Simulation summary

Within PBEsol+SOC, the (110) facet of MnCu2Ga (Fm-3m) (film 4.1 angstroms in thickness) is found to have a surface energy of 1.53 J m⁻².

Within r2SCAN, K2LaO6At (Fm-3m) is found to have a cell parameter a of 8.669 angstrom.

V_Ir (q = 0) (next to 10 Ir and 2 V) in VIr7 (Fm-3m) (iridium-rich, 32 atoms/cell) was studied in r2SCAN, where its defect formation energy equals 2.46 eV.

Within HSE06, the (101) facet of lanthanum tantalate (I41/a) (film 9.7 angstroms in thickness) is found to have an electron affinity of 0.92 eV.

rubidium dibromoiodide (C2/m) was studied in HSE06, where its average electron effective mass equals 0.76 m_e.

Within r2SCAN+rVV10, V_Pb (q = 0) (site 2 of 5) in Pb5Sn3SeTe7 (Cm) (relative to the pure elements, supercell of 48 atoms) (remark: doubtful: it includes the strain energy of another functional's geometry) is found to have a defect formation energy of 1.71 eV.

Pt5PdTe9S3 (Cm) was studied in BEEF-vdW (remark: doubtful: it includes the strain energy of another functional's geometry), where its formation energy from the elements equals -0.27 eV/atom.

The (101) surface of Co2Al3 (I4/mmm) (8.6 Å film) was studied in r2SCAN, where its density of states within about 0.2 eV of the Fermi energy equals 0.239 states/eV per atom, its spin polarization near the Fermi level equals 61.50 % and its largest on-site spin moment equals 1.573 μB.

Within r2SCAN+SOC, Cl substituting for S (site 2 of 3) in Hg2Zn2S3Se (Pm) (1 in 12) is found to have a computed max. energy gap near EF of 0.631 eV and a computed E_LUMO − E_HOMO of 0.000 eV.

ordered Ga0.7Al0.3 (C2/m) was studied in PET-OMAD-S (machine-learned potential) (remark: doubtful: it relaxed to a cell whose proportions differ from the given one's by over 8%; without LO-TO splitting), where its highest Γ-point phonon frequency equals 210 cm⁻¹.

CsK3Li2Sb2 (Pm) was studied in PET-MAD-S 1.6 (machine-learned potential), where its G_VRH equals 7.40 GPa, its Hill Young's modulus EH equals 18.90 GPa, its largest normal-mode wavenumber at the simulation cell's Brillouin-zone center equals 458.3 cm⁻¹, its energy relative to the composition-weighted average of K2LiSb and Cs2LiSb in their Cmcm forms equals 6.991 meV/atom, its Poisson's ratio (Hill) equals 0.276 and its aggregate compressional wave velocity VP equals 2.921 km s⁻¹.

Within r2SCAN, MgCd2Zn5O8 (Pm) is found to have a mean interatomic distance between magnesium and its 4 nearest neighbouring atoms of 1.953 angstrom and a mean interatomic distance between cadmium and its 4 nearest neighbouring atoms of 2.180 angstrom.

Within r2SCAN+SOC, the (11-20) surface of NbW4Mo (P3m1) (6.7 Å film) (remark: doubtful) is found to have a density of states within about 0.2 eV of the Fermi energy of 0.818 states/eV per atom.

Within rVV10, ZrTiSeTe3 (Pm) is found to have a bulk modulus B of 31 GPa.

Y_Hf (site 1 of 2) in CaHf3Pd12 (P4/mmm) (substitution level 1/6) was studied in r2SCAN, where its cell parameter a equals 4.018 angstrom, its lattice parameter c equals 16.12 angstrom, its doped-site bond distance d_avg, averaged over the 12 nearest neighbours equals 2.866 angstrom and its ΔV/V (per-atom volumes) equals 1.082 %.

Within HSE06, Mn2Co21B6 (Fm-3m) (remark: doubtful: it includes the strain energy of another functional's geometry) is found to have a formation energy from the elements of -0.10 eV/atom.

Within r2SCAN, the (111) facet of magnesium silicide (Fm-3m) (film 14.6 angstroms in thickness) is found to have an ionization energy of 3.35 eV.

Pd5Sn (C2/m) was studied in r2SCAN, where its computed band gap equals 0.00 eV.

FePd6Al (P4/mmm) was studied in r2SCAN, where its cell parameter a equals 5.462 angstrom and its lattice parameter c equals 3.873 angstrom.

Within r2SCAN, the (010) facet of NiBi3 (Pnma) (film 10.2 angstroms in thickness) is found to have a density of states within about 0.2 eV of the Fermi energy of 0.288 states/eV per atom.

Within MS-PBEl, a (010) surface slab of BaRh2In5 (slab thickness of about 8 Å, surface indexed in the ordered cell) is found to have a work function of 3.52 eV.

Experimentally, undoped ZnMoO4 (wolframite, P2/c) has a band gap of 3.22 eV. Br_O (2-fold site) in β-zinc molybdate (substitution level 1/16) was studied in r2SCAN (remark: doubtful: it relaxed to a cell whose proportions differ from the given one's by over 8%), where its computed max. energy gap near EF equals 2.004 eV and its computed E_LUMO − E_HOMO equals 0.938 eV.

MgSc2Zn (P4mm) was studied in r2SCAN+rVV10, where its density of states within about 0.4 eV of the Fermi energy equals 0.885 states/eV per atom.

Within r2SCAN-L, the (101) facet of Ru2ZnAl3 (P4/mmm) (film 11.7 angstroms in thickness) is found to have a work function of 3.85 eV.